DFT results

Within r2SCAN+rVV10, the reaction Hf(NMe2)4 → C8H23HfN4* + H* (by C-H scission; Hf(NMe2)4 = tetrakis(dimethylamido)hafnium) at a full inhibitor layer of butylphosphonic acid (bound by BuPO3H2 → PC4H10O3* + ½ H2; 5.4 per nm²) on bare Co(0001) slab (1.47 nm² supercell) (remark: not checked against measurements; a surface atom is drawn up, over an unknown barrier; from a constrained structure, not a true saddle) is found to have a transition-state energy (relative to the separated reactants) of 5.59 eV and an activation barrier (from the adsorbed state) of 6.17 eV. Within transition-state theory on r2SCAN+rVV10, the reaction SiH3(NiPr2) → SiH2(NiPr2)* + H* (SiH3(NiPr2) = (diisopropylamino)silane) at a full inhibitor layer of butanethiol (bound by BuSH → C4H9S* + ½ H2; 6.1 per nm²), less one molecule per cell, on bare W(110) slab (A = 1.48 nm², P = 10 Pa) (remark: not checked against measurements; from a constrained structure, not a true saddle; the reference layer relaxed to a lower form; the top may be a constrained point on the way into the layer; with estimated vibrations) is found to have a Arrhenius activation energy of the reaction from the adsorbed state (250 °C) of 1.17 eV, a log10 of the prefactor of the reaction from the adsorbed state in s⁻¹ (250 °C) of 12.1, a log10 of the rate constant of the reaction from the adsorbed state in s⁻¹ (250 °C) of 0.8, a log10 of the reverse rate constant in s⁻¹ (250 °C) of 3.8 and a log10 of the reaction probability per collision (250 °C) of -13.2.